Computed values

Calculations on InAlO<sub>3</sub> [R32] with RPBE (remark: doubtful: it includes the strain energy of another functional's geometry) yield an E<sub>form</sub> of -2.0 eV/atom.

Calculations on a neutral bismuth vacancy in NaBi<sub>3</sub> [P6<sub>3</sub>/mmc] (24-atom cell, Bi-rich) with PET-OMat-S (machine-learned potential) (remark: doubtful: it relaxed to a cell whose proportions differ from the given one's by over 8%) yield a ΔE<sub>f</sub> of 0.1 eV.

With PET-OMat-S (machine-learned potential), we obtain for Ta4Nb4C7P [Imm2] an E<sub>form</sub> of -0.2 eV/atom.

With GGA-PBEsol, we obtain for YScN2 [C2/m] a Voigt–Reuss–Hill shear modulus of 137.4 GPa and an aggregate Young's modulus Y (VRH) of 330.1 GPa.